When the exchange reaction MoO2Cl2(g) + BBr3(g) → MoO2BrCl(g) + BBr2Cl(g) is calculated with CCSD(T)//ωB97X-D3(BJ) (remark: not checked against measurements; its basis overbinds saddles with such heavy atoms, so the barrier is probably too low), the TS enthalpy at 298 K relative to separated reactants (singlet pathway, step 1 of 2) is 25.4 kJ/mol.
When the protonolysis reaction RhF6(g) + HCOOH(g) → Rh(HCOO)F5(g) + HF(g) is calculated with r2SCAN-D4//ωB97X-D3(BJ) (remark: the same calculation in ωB97M-V missed its lab check on activation energies), the enthalpy of TS 2 of 3 at 298 K relative to the separated reactants, quartet surface is 115.5 kJ/mol.
When the gas-phase ligand exchange RuHF4 + AlH3 → RuH2F3 + AlH2F is calculated with ωB97M-V//ωB97X-D3(BJ) (ωB97X-V for some structures) (remark: not checked against measurements; the saddle lies below the separated products; part of the path wasn't followed, so the barrier may be higher), the transition-state enthalpy at 298 K (relative to the separated reactants, quartet path) is -140.1 kJ/mol.
When the gas-phase protolysis WH2Cp2 + PH3 → WH2(PH2)Cp + CpH is calculated with PBE0-D3(BJ)//ωB97X-D3(BJ) (remark: the same calculation in ωB97M-V missed its lab check on activation energies), the TS enthalpy at 298 K relative to separated reactants (singlet pathway, step 2 of 2) is 170.3 kJ/mol.
We ran r2SCAN-D4//ωB97X-D3(BJ) on the gas-phase ligand exchange Ti(CH3)Cl3 + Zn(C2H5)2 → Ti(C2H5)(CH3)Cl2 + Zn(C2H5)Cl (remark: not checked against measurements; the saddle lies below the separated products; part of the path wasn't followed, so the barrier may be higher) and found that its relative enthalpy ΔH of the singlet TS at 298 K (separated reactants as zero) is -0.8 kJ/mol.
When the oxygen-transfer redox reaction Pt(PF3)3(g) + N2O(g) → PtO(PF3)3(g) + N2(g) is calculated with ωB97M-V//ωB97X-D3(BJ) (remark: this method missed its lab check on activation energies; strong spin-orbit coupling is left out; a far lower saddle may exist), the enthalpy of the activated complex at 298 K relative to the separated-reactant asymptote (triplet route, elementary step 2 of 2) is 215.2 kJ/mol.
When the gas-phase protolysis HfI4 + (CH3)2NNH2 → Hf(CH3N(CH3)NH)I3 + HI is calculated with PW6B95-D3(BJ)//ωB97X-D3(BJ) (remark: the same calculation in ωB97M-V missed its lab check on activation energies), the TS enthalpy at 298 K relative to separated reactants (singlet pathway, step 1 of 2) is 4.1 kJ/mol.
When the insertion Ta(CH3)3Cl2(g) + GeH2(g) → Ta(GeH2CH3)(CH3)2Cl2(g) is calculated with CCSD(T)//ωB97X-D3(BJ) (remark: the same calculation in ωB97M-V missed its lab check on activation energies; part of the path wasn't followed, so the barrier may be higher; its basis overbinds saddles with such heavy atoms, so the barrier is probably too low), the relative enthalpy ΔH of the singlet TS at 298 K (separated reactants as zero) is -18.3 kJ/mol.